At the HSE06 level, a manganese-on-gallium substitution neighboring a lithium-on-gallium substitution in hexagonal gallium mononitride (charge +1, spin 1/2, about Cs symmetry, nucleus: Mn with 4 N at 1.72 to 1.83 Å, part of the defect and with the most spin) (remark: not checked against measurements; the ground state is unsure; may not be the lowest state of this charge; may be spin-contaminated) shows an e²Qq/h (⁵⁵Mn) of 14.5 MHz and an asymmetry parameter η of 0.74.